Calculated properties

| Formula | Symmetry | Case | Functional | Remark | Result |
|---|---|---|---|---|---|
| In2TeS | - | sheet | DFT-PBE | - | average distance from each atom to its closest neighbor 2.635 Å; thickness excluding van der Waals radii 5.846 Å; lattice constant a 4.143 Å; b-axis lattice constant 7.112 Å; average bond length from Te to its 3 closest atoms 2.848 Å; average bond length from S to its 3 closest atoms 2.577 Å |
| TiHfCN | Pm | - | PET-OMat-S (machine-learned potential) | - | ΔHf -1.39 eV atom⁻¹ |
| K2MgMnF6 (110) | C2/m | 12.4 Å slab | DFT-r2SCAN | - | magnetization M 0.50 μ_B/atom |
| WSSe | P3m1 | sheet, 4 layers | MS2 | doubtful | ionization potential 3.53 eV |
| HFeSe2 | Pnnm | Mg(Fe) defect, ε_biaxial = +0.8%, strain plane (001) in the ordered-cell basis, Mg doping level 12.5% | DFT-PBEsol | - | total spin moment ms of the cell 6.519 μB; maximum spin magnetic moment on a single atom 0.863 μB |
| IrPdGe | P4/nmm | Pb substituting for Ge, 1 in 8 | TPSS | - | electronic DOS in a window of about ±0.4 eV centered on the Fermi energy 0.663 states/eV per atom |
| TiMoN2 | P-6m2 | - | vdW-DF-cx | - | electronic DOS in a window of about ±0.4 eV centered on the Fermi energy 0.330 states/eV per atom |
| GeSb2Se4 | R3m | - | HSEsol | doubtful | theoretical minimum direct band gap 0.380 eV |